{"formula": "tantalum rhodium sulfide (Ta2RhS6)", "sg": "C2/m, no. 12", "xc": "r2SCAN+rVV10", "remark": "metallic, and in good metals electrons carry most of the heat", "bulk over shear modulus": 1.63, "longitudinal sound speed [km/s]": 3.81, "transverse sound speed [km/s]": 2.21, "mean sound speed [km/s]": 2.45, "Debye temperature [K]": 273, "minimum lattice thermal conductivity [W/(m K)]": 0.64}
{"formula": "calcium magnesium zinc oxide (CaMgZn2O4)", "sg": "I-42m, no. 121", "xc": "r2SCAN+SOC", "valence spin splitting [meV]": 0.00, "conduction spin splitting [meV]": 0.00}
{"formula": "zinc cobalt tungsten oxide (Zn2CoWO6)", "sg": "R3, no. 146", "xc": "hybrid DFT (HSE06)", "computed band gap [eV]": 3.33}
{"formula": "strontium titanium osmium oxide (SrTiOsO6)", "sg": "C2, no. 5", "xc": "DFT (r2SCAN)", "sizes of spin moments (with spin-orbit coupling, Os) [μB]": 0.77}
{"formula": "C8H8OS2", "sg": "P21, no. 4", "xc": "r2SCAN+rVV10", "energy above hull [meV/atom]": 175, "cohesive energy [eV/atom]": 4.80, "density [g/cm³]": 1.59}
{"formula": "ZnNiGeO4", "sg": "Cmcm, no. 63", "xc": "r2SCAN+U", "formation energy [eV/atom]": -1.65}
{"formula": "YScNiZn", "sg": "F-43m", "xc": "DFT (r2SCAN)", "permittivity at 633 nm (ε1)": 1.1, "permittivity at 633 nm (ε2)": 9.8}
{"formula": "LiYSiO4", "sg": "P21/c", "xc": "DFT (r2SCAN)", "r2SCAN gap without the coupling [eV]": 5.87}
{"formula": "Rb3AsSe16", "sg": "Fd-3, no. 203", "xc": "r2SCAN+rVV10", "band centre from the valence band top (filled shells, Se 4p) [eV]": -2.63}
{"formula": "intermetallic Y7Pd2Zn", "sg": "P4/mbm, no. 127", "xc": "DFT (r2SCAN)", "field gradient Vzz (Pd) [×10²¹ V/m²]": 8.42, "field gradient's asymmetry (Pd)": 0.24, "quadrupole coupling size (Pd) [MHz]": 134, "highest NQR line (Pd) [MHz]": 39.9, "field gradient Vzz (Zn) [×10²¹ V/m²]": 0.13, "field gradient's asymmetry (Zn)": 0.00}
{"formula": "lanthanum rhodium palladium arsenide (LaRhPdAs2)", "sg": "P4/nmm, no. 129", "xc": "DFT (r2SCAN)", "absorption of a small sphere in water (400 to 700 nm) [μm²/μm³]": 18, "absorption of a small sphere in water (700 to 1350 nm) [μm²/μm³]": 8.0}
{"formula": "BaMgAu4In2", "sg": "R-3m", "xc": "DFT (r2SCAN)", "interband ε2 (3 eV)": 7.3, "interband ε2 (5 eV)": 4.0}
{"formula": "monoclinic K3Fe(CN)6", "xc": "DFT (r2SCAN)", "bulk modulus [GPa]": 19}
{"formula": "intermetallic Sr2Pt", "sg": "Pnnm, no. 58", "xc": "DFT (r2SCAN)", "reflectance (450 nm) [%]": 34, "reflectance (550 nm) [%]": 51, "reflectance (633 nm) [%]": 59, "reflectance (650 nm) [%]": 60}
{"formula": "intermetallic Pd2PtAu2", "sg": "C2/m, no. 12", "xc": "DFT (r2SCAN)", "volume [Å³/atom]": 16.2}
{"formula": "intermetallic SrPtCuGa2", "sg": "P4/nmm, no. 129", "xc": "DFT (r2SCAN)", "computed band gap [eV]": 0.00}
{"formula": "C7H10N2O2", "sg": "P-1", "xc": "r2SCAN+rVV10 shifted to the HSE06 gap", "refractive index at long wavelengths": 1.70, "electronic permittivity": 2.89, "refractive index at 589 nm": 1.74, "birefringence at long wavelengths": 0.342, "birefringence at 589 nm": 0.398, "Abbe number": 23}
{"formula": "Sc4GaC2As", "sg": "P-6m2, no. 187", "xc": "DFT (r2SCAN)", "unscreened plasma energy of free electrons [eV]": 4.57, "least unscreened plasma energy over polarisations [eV]": 0.20, "lowest plasmon [eV]": 13.33, "plasmonic quality −ε1/ε2 at 633 nm": 0.10, "sunlight absorbed by an opaque piece [%]": 46, "daylight through a 10 nm film [%]": 34}
{"formula": "GaSbO3", "sg": "Pcca, no. 54", "xc": "DFT (r2SCAN)", "mean electron effective mass [m_e]": 0.39}
{"formula": "intermetallic Ca3Mg2Ag", "sg": "Cmmm, no. 65", "xc": "DFT (r2SCAN)", "resistivity times mean free path along worst axis [×10⁻¹⁶ Ω m²]": 15.1}
{"formula": "tantalum telluride (TaTe2)", "sg": "P63/mmc, no. 194", "xc": "hybrid DFT (HSE06)", "sizes of the largest moments within atomic spheres (Ta) [μB]": 0.47}
{"formula": "intermetallic WFe5", "sg": "P4/mmm, no. 123", "xc": "DFT (r2SCAN)", "reflectance (450 nm) [%]": 52, "reflectance (550 nm) [%]": 55, "reflectance (633 nm) [%]": 57, "reflectance (650 nm) [%]": 58}
{"formula": "La6MgFe2", "sg": "Immm", "xc": "DFT (r2SCAN)", "magnetisation [T]": 0.017, "spin polarisation at Fermi level [%]": 0.0}
{"formula": "sodium radium antimonide (Na4RaSb2)", "sg": "R-3m, no. 166", "xc": "r2SCAN+rVV10", "nearest neighbours (Na–Sb) [Å]": 3.06, "nearest neighbours (Ra–Sb) [Å]": 3.81}